{"compound": "hexagonal neodymium trihydroxide", "method": "DD-r2SCANH", "remark": "4f levels left out", "computed electronic band gap [eV]": 7.12}
{"compound": "marokite (CaMn2O4)", "method": "r2SCAN+U", "computed electronic band gap [eV]": 2.26}
{"compound": "AlCrTa2O8", "space_group": "#44", "method": "hybrid DFT (HSE06)", "computed electronic band gap [eV]": 4.18}
{"compound": "TlCu12In6Al5S24", "space_group": "C2", "method": "r2SCANh", "computed electronic band gap [eV]": 1.50}
{"compound": "HfTa3Ge4Sb3Te", "space_group": "P4mm", "method": "DFT (r2SCAN)", "computed electronic band gap [eV]": 0.00}
{"compound": "pyrochlore Pt2In2O7", "method": "hybrid DFT (HSE06)", "computed electronic band gap [eV]": 3.82}
{"compound": "magnetoplumbite-type strontium dodecaaluminate", "method": "DD-r2SCANH with spin-orbit coupling", "computed electronic band gap [eV]": 8.50, "observed": "band gap = 7.6 eV (magnetoplumbite, approximate)"}
{"compound": "CaBeSi2S6", "space_group": "#125", "method": "hybrid DFT (HSE06)", "computed electronic band gap [eV]": 3.71}
{"compound": "Fe3GaSb", "space_group": "#187", "method": "DFT (r2SCAN)", "computed electronic band gap [eV]": 0.00}
{"compound": "Sr3Zn4As2O4", "space_group": "I4/mmm", "method": "hybrid DFT (HSE06)", "computed electronic band gap [eV]": 1.15}
{"compound": "Li18Cd11Sn9SbHS39", "space_group": "#1", "method": "hybrid DFT (HSE06)", "computed electronic band gap [eV]": 2.64}
{"compound": "Ba2PdGe3", "space_group": "#191", "method": "DFT (r2SCAN)", "computed electronic band gap [eV]": 0.00}